interface between fcc Ir(111) and C40-type TaSi2(0001), listed from the bottom up, matched at 3:1 surface cells, strained by up to 0.7%, close-packed rows parallel by RPBE (remark: the same calculation in r2SCAN missed its lab check; an idealized interface) => work of adhesion (between the lower Ir and the upper TaSi2) 4.60 J/m²
the reactant complex of the gas-phase abstraction AlH(CH3)2 + NH2 → AlH(CH2)(CH3) + NH3, doublet by PW6B95-D3(BJ)//ωB97X-D3(BJ) (remark: not checked against measurements) => enthalpy at 298 K relative to the separated reactants -138.4 kJ/mol